Computed values

ordered Zn0.5Cd0.5N6 (P1) by SOGGA (remark: doubtful: the cell and its end members may not have kept one structure) → energy of mixing from ZnN6 and CdN6 in the C2 structure 2.306 meV/atom